Simulation summary

compound & symmetry & case & theory & remark & E_f [eV] \\
\hline
Cd₂SeTe & P-4m2, #115 & neutral Se-on-Te antisite defect, 32-atom supercell, referenced to the pure elements & PBEsol & - & -0.38 \\
SrNi₆P₂ & P4/mmm, #123 & neutral native Ni interstitial, 36-atom supercell, referenced to the pure elements & PBEsol & - & 1.46 \\
Pb₃Zr₂TiO₉ & P3m1, #156 & neutral missing Zr atom (site 2 of 2), 30-atom supercell, referenced to the pure elements & LDA & doubtful: it includes the strain energy of another functional's geometry & 15.63 \\
Sn₆GeO₈ & P6₃mc, #186 & neutral missing O atom (site 4 of 4), 30-atom supercell, referenced to the pure elements & HSE06 & - & 3.52 \\
InGa₆As₃Sb₄ & Imm2, #44 & neutral missing Sb atom (site 4 of 4), 28-atom supercell, referenced to the pure elements & rev-vdW-DF2 & doubtful: it includes the strain energy of another functional's geometry & 2.07 \\
Sr₂CoCuP₂ & P-6m2, #187 & neutral missing Sr atom, 24-atom supercell, referenced to the pure elements & TM & doubtful: it includes the strain energy of another functional's geometry & 3.40 \\
InGa₂P₂As & P3m1, #156 & neutral missing Ga atom (site 3 of 4), 36-atom supercell, referenced to the pure elements & HSE06 & doubtful: it includes the strain energy of another functional's geometry & 4.49 \\
Sn7Si9 & Cm & neutral Sn-on-Si antisite (site 2 of 9), 48-atom cell, Si-rich & SOGGA11 & doubtful: it includes the strain energy of another functional's geometry & -0.33 \\
CsTe₂O₆ & Fd-3m, #227 & neutral missing Cs atom, 36-atom supercell, referenced to the pure elements & PBEsol & - & 3.85 \\
Ca₂Rh₃NiGa₄ & P-4m2, #115 & neutral Ga-on-Ca antisite defect, 30-atom supercell, referenced to the pure elements & PET-MAD-S 1.6 (machine-learned potential) & - & 1.99 \\
SrLa₂AlO & P4/mmm, #123 & neutral Sr-on-Al antisite defect, 30-atom supercell, referenced to the pure elements & PBEsol & - & 2.68 \\
Sr₃Rh₂Cu & R-3c, #167 & neutral missing Rh atom, 24-atom supercell, referenced to the pure elements & PBEsol & - & 0.42 \\
MgPt₂ & I4₁/amd, #141 & neutral Pt-on-Mg antisite defect, 24-site supercell, μ_Mg at the Mg-rich limit & HSE06 & doubtful: it includes the strain energy of another functional's geometry & 2.86 \\
Sc₅CuS₈ & F-43m, #216 & neutral Cu-on-S antisite defect (next to 4 Sc), 28-atom supercell, referenced to the pure elements & LDA & doubtful: it includes the strain energy of another functional's geometry & 5.22 \\
Ca₄Al₃Si & Pmm2, #25 & neutral interstitial H atom, 32-atom supercell, referenced to the pure elements & PBEsol & - & -0.50 \\
PbPdF4 & I4/mcm & neutral Pd vacancy, 24-atom cell, from the pure elements & PET-OMat-S (machine-learned potential) & - & 1.01 \\